Calculated properties

hybrid DFT (HSE06) predicts that the (11-20) surface of SrSnTeO6 (space group P312) (8.0 Å film) has a mean distance to the nearest neighbour of 1.944 Å, a distance between the film's outermost nuclei of 7.334 Å and a shortest distance between two atoms of 1.797 Å.